Calculations on Sn2CdPbSe4 (space group Imma, no. 74) with optB88-vdW (remark: doubtful: it includes the strain energy of another functional's geometry) yield a ΔEf of -0.55 eV/atom.
Calculations on KGdSe2 (space group R-3m, no. 166) with DFT (r2SCAN) yield a ΔEf of -2.02 eV/atom.
Calculations on Al5ZnIr6 (space group Cmmm, no. 65) with DFT (PBEsol) yield a ΔEf of -0.86 eV/atom.
Calculations on V2SnSrO8 (space group P-3m1, no. 164) with DFT (PBEsol) yield a ΔEf of -2.42 eV/atom.
With rev-vdW-DF2, we obtain for ZnSr2O2Cl2 (space group C2/m, no. 12) a ΔEf of -2.48 eV/atom.
Calculations on AlBNAs (space group P3m1, no. 156) with PET-MAD-S 1.6 (machine-learned potential) yield a ΔEf of -0.40 eV/atom.
With DFT (r2SCAN), we obtain for antiperovskite Cu4N (space group Pm-3m) a ΔEf of 0.26 eV/atom.
Calculations on MoCr2WHf2 (space group C2/m, no. 12) with revTPSS (remark: doubtful: it includes the strain energy of another functional's geometry) yield a ΔEf of -0.09 eV/atom.
Calculations on InSeBr (space group P21/m, no. 11) with RPA@r2SCAN yield a ΔEf of -0.84 eV/atom.
Calculations on Ni7Co3 (space group Amm2, no. 38) with DFT-LDA (remark: doubtful: it includes the strain energy of another functional's geometry) yield a ΔEf of 0.01 eV/atom.
With TM, we obtain for TlCuF3 (space group Pm-3m) a ΔEf of -1.74 eV/atom.
With DFT (PBEsol), we obtain for Ti2TaSe6 (space group C2/m, no. 12) (remark: doubtful: it includes the strain energy of another functional's geometry) a ΔEf of -1.02 eV/atom.
Calculations on Ga3W2Ti (space group Cmmm, no. 65) with r2SCAN+D3(BJ) yield a ΔEf of -0.05 eV/atom.
With DFT (PBEsol), we obtain for PbCu2S2Te (space group Imm2, no. 44) a ΔEf of -0.17 eV/atom.
Calculations on CdZnCe (space group P-62m, no. 189) with hybrid DFT (HSE06) (remark: doubtful: it includes the strain energy of another functional's geometry) yield a ΔEf of -0.51 eV/atom.
Calculations on AuRu4Tb (space group F-43m, no. 216) with DFT (PBEsol) yield a ΔEf of 0.13 eV/atom.